| formula | system | method | remark | Gibbs energy barrier at 25 °C (largest rise from the reactants or any minimum reached first) [kJ/mol] | log10 of the Eyring rate per bond in s⁻¹ (25 °C, 1 mol/L of etchant) |
|---|---|---|---|---|---|
| cleavage of the Si–C bond in Si(OH)3-CH2SiH3 (model cluster for SiC or SiCO) by aqueous OH⁻ | no further explicit waters, etchant at 1 mol/L, associative path | ωB97M-V/C-PCM//B3LYP-D4 | this method missed its lab check; with so few waters the separated reactants lie too high, so the etchant seems too reactive | 69.7 | 0.6 |